Q: What does r2SCAN+rVV10 on rev-vdW-DF2 geometries give for an ordered monolayer of the sulfonic acid C6H6O3S (R-SO3H → RSO3* + ½ H2, R = phenyl) on bare Cu(100) (remark: not checked against measurements; a small difference, which magnifies errors)?
A: The differential reaction energy per molecule from 3.94 to 4.51 molecules/nm² (negative = favorable) is -2.0 eV and the differential reaction energy per molecule from 4.51 to 5.26 molecules/nm² (negative = favorable) is -0.5 eV.

Task: estimate the optB88-vdW on rev-vdW-DF2 geometries result for an ordered monolayer of the phosphonic acid C18H39O3P (R-PO(OH)2 → RPO3* + H2, R = octadecyl) on bare Rh(111) (remark: not checked against measurements; a small difference, which magnifies errors).
Answer: differential reaction energy per molecule from 3.22 to 4.02 molecules/nm² (negative = favorable) -3.3 eV and differential reaction energy per molecule from 4.02 to 4.60 molecules/nm² (negative = favorable) -2.6 eV

Q: What does optB88-vdW on rev-vdW-DF2 geometries give for an ordered monolayer of the thiol C6H5F9S (R-SH → RS* + ½ H2, R = 1H,1H,2H,2H-perfluorohexyl) on (111) face of bare aluminum (remark: not checked against measurements; a thicker slab binds a little more weakly; a small difference, which magnifies errors)?
A: The differential reaction energy per molecule from 2.42 to 2.90 molecules/nm² (negative = favorable) is -2.5 eV and the differential reaction energy per molecule from 2.90 to 3.63 molecules/nm² (negative = favorable) is -2.3 eV.

Task: estimate the optB88-vdW on rev-vdW-DF2 geometries result for an ordered monolayer of the phosphonic acid C11H26NO3P (R-PO(OH)2 → RPO3H* + ½ H2, R = 11-aminoundecyl) on (111) face of bare iridium (remark: not checked against measurements; a thicker slab probably binds a little more strongly; a small difference, which magnifies errors).
Answer: differential reaction energy per molecule from 3.93 to 4.49 molecules/nm² (negative = favorable) -2.6 eV and differential reaction energy per molecule from 4.49 to 5.24 molecules/nm² (negative = favorable) -1.8 eV

Task: estimate the BEEF-vdW on rev-vdW-DF2 geometries result for an ordered monolayer of the phosphonic acid C10H6F17O3P (R-PO(OH)2 → RPO3H* + H*, R = 1H,1H,2H,2H-perfluorodecyl, H* on a surface anion) on uncoated rutile-phase SnO$_{2}$(110) (remark: not checked against measurements; sensitive to the slab's thickness; a small difference, which magnifies errors; at one density or more, a proton has passed between the heads, so the equation gives their average form; at one density or more, protons moved, so the layer isn't quite the equation's product).
Answer: differential reaction energy per molecule from 2.33 to 3.11 molecules/nm² (negative = favorable) -1.9 eV

Task: estimate the r2SCAN+rVV10 on rev-vdW-DF2 geometries result for an ordered monolayer of the alcohol C12H26O (R-OH → RO* + ½ H2, R = dodecyl) on bare TiN(100) (remark: not checked against measurements; a small difference, which magnifies errors).
Answer: differential reaction energy per molecule from 3.20 to 3.74 molecules/nm² (negative = favorable) -2.3 eV and differential reaction energy per molecule from 3.74 to 4.48 molecules/nm² (negative = favorable) -2.3 eV

Q: What does BEEF-vdW on rev-vdW-DF2 geometries give for an ordered monolayer of the sulfonic acid C4H10O3S (R-SO3H → RSO3* + H*, R = butyl, H* on a surface anion) on bare MgO(100) (remark: not checked against measurements; a small difference, which magnifies errors)?
A: The differential reaction energy per molecule from 3.25 to 3.79 molecules/nm² (negative = favorable) is 0.7 eV and the differential reaction energy per molecule from 3.79 to 4.55 molecules/nm² (negative = favorable) is -3.0 eV.

Q: What does r2SCAN+rVV10 on rev-vdW-DF2 geometries give for an ordered monolayer of the phosphonic acid C18H39O3P (R-PO(OH)2 → RPO3H* + H*, R = octadecyl, H* on a surface anion) on uncoated AlN(10$\bar{1}$0) substrate (remark: not checked against measurements; a small difference, which magnifies errors; at one density or more, protons moved, so the layer isn't quite the equation's product)?
A: The differential reaction energy per molecule from 2.59 to 3.24 molecules/nm² (negative = favorable) is -8.6 eV.

Q: What does r2SCAN+rVV10 on rev-vdW-DF2 geometries give for an ordered monolayer of the carboxylic acid C7H6O2 (R-COOH → RCOO* + ½ H2, R = phenyl) on (111) face of bare gold (remark: not checked against measurements; without the herringbone reconstruction; a small difference, which magnifies errors)?
A: The differential reaction energy per molecule from 3.43 to 3.92 molecules/nm² (negative = favorable) is -0.8 eV and the differential reaction energy per molecule from 3.92 to 4.58 molecules/nm² (negative = favorable) is -0.9 eV.

Q: What does optB88-vdW on rev-vdW-DF2 geometries give for an ordered monolayer of the amine C4H11N (R-NH2 → RNH2*, R = butyl) on bare WC(0001), ending in W (remark: not checked against measurements; a small difference, which magnifies errors)?
A: The differential reaction energy per molecule from 3.90 to 4.55 molecules/nm² (negative = favorable) is -1.2 eV and the differential reaction energy per molecule from 4.55 to 5.47 molecules/nm² (negative = favorable) is -0.9 eV.

Q: What does r2SCAN+rVV10 on rev-vdW-DF2 geometries give for an ordered monolayer of the phosphonic acid C10H6F17O3P (R-PO(OH)2 → RPO3H* + H*, R = 1H,1H,2H,2H-perfluorodecyl, H* on a surface anion) on bare hexagonal La2O3(0001) (remark: not checked against measurements; a small difference, which magnifies errors; at one density or more, protons moved, so the layer isn't quite the equation's product; at one density or more, includes a rearrangement of the surface)?
A: The differential reaction energy per molecule from 2.49 to 2.99 molecules/nm² (negative = favorable) is -5.2 eV and the differential reaction energy per molecule from 2.99 to 3.74 molecules/nm² (negative = favorable) is -4.0 eV.

Q: What does BEEF-vdW on rev-vdW-DF2 geometries give for an ordered monolayer of the amine C8H19N (R-NH2 → RNH2*, R = octyl) on bare monoclinic ZrO2(001) (remark: not checked against measurements; the surface may rebuild to a lower form; a small difference, which magnifies errors; at one density or more, includes a rearrangement of the surface)?
A: The differential reaction energy per molecule from 2.48 to 3.73 molecules/nm² (negative = favorable) is -1.3 eV.

Task: estimate the r2SCAN+rVV10 on rev-vdW-DF2 geometries result for an ordered monolayer of the carboxylic acid C3H6O2 (R-COOH → RCOO* + ½ H2, R = ethyl) on (110) face of bare tungsten (remark: not checked against measurements; a small difference, which magnifies errors; at one density or more, a carboxylate has bent over, and binds through its carbon too).
Answer: differential reaction energy per molecule from 3.54 to 4.04 molecules/nm² (negative = favorable) -1.8 eV

Task: estimate the r2SCAN+rVV10 on rev-vdW-DF2 geometries result for an ordered monolayer of the alcohol C10H5F17O (R-OH → RO* + ½ H2, R = 1H,1H,2H,2H-perfluorodecyl) on (111) face of bare nickel (remark: not checked against measurements; a small difference, which magnifies errors).
Answer: differential reaction energy per molecule from 2.40 to 2.75 molecules/nm² (negative = favorable) -0.8 eV and differential reaction energy per molecule from 2.75 to 3.21 molecules/nm² (negative = favorable) -3.0 eV

Q: What does rev-vdW-DF2 give for an ordered monolayer of the thiol C12H23F3S (R-SH → RS* + H*, R = 12,12,12-trifluorododecyl, H* on a surface anion) on uncoated rutile-phase TiO$_{2}$(110) (remark: not checked against measurements; sensitive to the slab's thickness; a small difference, which magnifies errors)?
A: The differential reaction energy per molecule from 2.61 to 3.49 molecules/nm² (negative = favorable) is -1.2 eV.

Task: estimate the BEEF-vdW on rev-vdW-DF2 geometries result for an ordered monolayer of the carboxylic acid C11H5F17O2 (R-COOH → RCOO* + ½ H2, R = 1H,1H,2H,2H-perfluorodecyl) on (111) face of bare platinum (remark: not checked against measurements; a small difference, which magnifies errors).
Answer: differential reaction energy per molecule from 2.50 to 3.00 molecules/nm² (negative = favorable) -0.7 eV and differential reaction energy per molecule from 3.00 to 3.75 molecules/nm² (negative = favorable) -0.3 eV

Task: estimate the optB88-vdW on rev-vdW-DF2 geometries result for an ordered monolayer of the amine C10H6F17N (R-NH2 → RNH2*, R = 1H,1H,2H,2H-perfluorodecyl) on (111) face of bare silver (remark: not checked against measurements; a small difference, which magnifies errors).
Answer: differential reaction energy per molecule from 2.32 to 2.78 molecules/nm² (negative = favorable) -1.9 eV and differential reaction energy per molecule from 2.78 to 3.47 molecules/nm² (negative = favorable) -1.6 eV

Q: What does rev-vdW-DF2 give for an ordered monolayer of the sulfonic acid C6H6O3S (R-SO3H → RSO3* + H*, R = phenyl, H* on a surface anion) on bare tetragonal SrTiO3(001), SrO-ended (remark: not checked against measurements; a small difference, which magnifies errors)?
A: The differential reaction energy per molecule from 2.20 to 3.30 molecules/nm² (negative = favorable) is -2.9 eV.

Q: What does rev-vdW-DF2 give for an ordered monolayer of the alcohol C18H38O (R-OH → RO* + H*, R = octadecyl, H* on a surface anion) on uncoated beta-Ga$_{2}$O$_{3}$(010) (remark: not checked against measurements; the uncoated surface has a lower, rebuilt form; a small difference, which magnifies errors; at one density or more, includes a rearrangement of the surface)?
A: The differential reaction energy per molecule from 1.46 to 2.91 molecules/nm² (negative = favorable) is -2.8 eV.

Q: What does optB88-vdW on rev-vdW-DF2 geometries give for an ordered monolayer of the amine C8H19N (R-NH2 → RNH2*, R = octyl) on (111) face of bare palladium (remark: not checked against measurements; r2SCAN+rVV10's magnetism here may be an artefact; a small difference, which magnifies errors)?
A: The differential reaction energy per molecule from 3.81 to 4.36 molecules/nm² (negative = favorable) is -1.0 eV and the differential reaction energy per molecule from 4.36 to 5.09 molecules/nm² (negative = favorable) is -1.2 eV.

Task: estimate the r2SCAN+rVV10 on rev-vdW-DF2 geometries result for an ordered monolayer of the carboxylic acid C11H5F17O2 (R-COOH → RCOO* + ½ H2, R = 1H,1H,2H,2H-perfluorodecyl) on uncoated ZrN(100) substrate (remark: not checked against measurements; a small difference, which magnifies errors).
Answer: differential reaction energy per molecule from 2.73 to 3.18 molecules/nm² (negative = favorable) -3.6 eV and differential reaction energy per molecule from 3.18 to 3.82 molecules/nm² (negative = favorable) -4.0 eV

Task: estimate the BEEF-vdW on rev-vdW-DF2 geometries result for an ordered monolayer of the amine C6H7N (R-NH2 → RNH2*, R = phenyl) on bare w-ZnO(10$\bar{1}$0) (remark: not checked against measurements; a small difference, which magnifies errors).
Answer: differential reaction energy per molecule from 2.39 to 2.98 molecules/nm² (negative = favorable) -1.4 eV and differential reaction energy per molecule from 2.98 to 3.98 molecules/nm² (negative = favorable) -1.0 eV

Task: estimate the r2SCAN+rVV10 on rev-vdW-DF2 geometries result for an ordered monolayer of the sulfonic acid C6H6O3S (R-SO3H → RSO3* + H*, R = phenyl, H* on a surface anion) on bare (1$\bar{1}$02)-oriented α-Al$_{2}$O$_{3}$ substrate (remark: not checked against measurements; a small difference, which magnifies errors).
Answer: differential reaction energy per molecule from 2.74 to 4.11 molecules/nm² (negative = favorable) -4.0 eV

Q: What does BEEF-vdW on rev-vdW-DF2 geometries give for an ordered monolayer of the phosphonic acid C11H26NO3P (R-PO(OH)2 → RPO3H* + H*, R = 11-aminoundecyl, H* on a surface anion) on adsorbate-free monoclinic HfO$_{2}$(001) surface (remark: not checked against measurements; the surface may rebuild to a lower form; a small difference, which magnifies errors; at one density or more, protons moved, so the layer isn't quite the equation's product; at one density or more, includes a rearrangement of the surface)?
A: The differential reaction energy per molecule from 2.53 to 3.79 molecules/nm² (negative = favorable) is -2.9 eV.